* orthorhombic NbWO4 (space group Pmn21, no. 31): PBEsol (remark: doubtful: it includes the strain energy of another functional's geometry) heat of formation -2.25 eV per atom